Compound & Symmetry & Theory & Conduction-band effective mass [m₀] \\
\hline
K2Na2H4SeS3 & Cm & LDA & 0.33 \\